Task: estimate the vdW-DF-cx result for NaNbS₃ [R3̄, No. 148].
Answer: enthalpy of formation -1.16 eV/atom

Task: estimate the DFT (PBEsol) result for AgCdPO₄ [I4̄, No. 82].
Answer: enthalpy of formation -1.53 eV/atom

Task: estimate the PET-MAD-S 1.6 (machine-learned potential) result for BaMg₂Ag₂ [I4/mmm, No. 139].
Answer: Hill shear modulus 15.41 GPa, Young's modulus (Voigt–Reuss–Hill average) 41.05 GPa, C11 53.19 GPa, C12 35.06 GPa, C13 32.73 GPa and C33 59.39 GPa

Q: What does hybrid DFT (HSE06) give for Mo2SnN [R3m]?
A: The cell volume per atom is 14.6 Å3/atom.

Q: What does r²SCAN+D3(BJ) give for 1T-hafnium(IV) telluride [P3̄m1, No. 164] (at a pressure of 1.5 GPa)?
A: The cell volume per atom is 29.2 Å3/atom.

Q: What does LAK give for ordered Ta₀.₅Nb₀.₅Ru₂Rh [P4/mmm, No. 123]?
A: The D(E) averaged from about 0.2 eV below to about 0.2 eV above EF is 0.898 states/eV per atom.

Q: What does DFT (PBEsol) give for Y2Si2CN6 [Immm] (remark: doubtful)?
A: The directionally averaged hole effective mass (harmonic mean) is 0.701 mₑ.

Q: What does HSEsol give for Ba₂Ir₂CoRhB₄ [C222, No. 21]?
A: The calculated bandgap energy is 0.00 eV.

Q: What does LDA+U give for BeZn₃Se₂Te₂ [Pmm2, No. 25] (at a pressure of 4.5 GPa)?
A: The mean high-frequency relative permittivity is 7.551 and the long-wavelength index of refraction (isotropic average) is 2.748.

Q: What does DFT (PBEsol) give for Zr₄Mo [I4/m, No. 87] (lattice parameters set to Ti₄Mo values)?
A: The c-axis resistivity–mean free path product is 5.095 10⁻¹⁶ Ω m².

Task: estimate the DFT-LDA result for tetranickel nitride [Pm3̄m, No. 221] (-1.2% biaxial strain parallel to (001)).
Answer: D(E) averaged from about 0.2 eV below to about 0.2 eV above EF 1.627 states/eV per atom, spin polarization P close to the Fermi level -44.23 % and maximum site-projected spin moment 0.599 Bohr magnetons

Q: What does DFT (r2SCAN) give for NaInGeF₆ [P312, No. 149]?
A: The directionally averaged hole effective mass (harmonic mean) is 1.498 mₑ.

Task: estimate the DFT (PBEsol) result for Ta4NbMo [Amm2].
Answer: speed of sound (longitudinal, polycrystalline) 4.483 km/s, vt (polycrystal) 2.045 km/s and elastic Debye temperature θD 266.0 K

Task: estimate the AK13 result for Ba₂TeI₂ [R3̄m, No. 166].
Answer: mean high-frequency relative permittivity 3.529, long-wavelength index of refraction (isotropic average) 1.878 and ne − no -0.098

Task: estimate the DFT-LDA result for Si [Ia-3] (at 8 GPa).
Answer: lowest Γ-point phonon frequency excluding acoustic modes (imaginary reported as negative) 124.7 1/cm

Q: What does PET-OMat-S (machine-learned potential) give for AuGeP [R3m, No. 160] (remark: without LO-TO splitting)?
A: The ω_max(Γ) is 232 1/cm.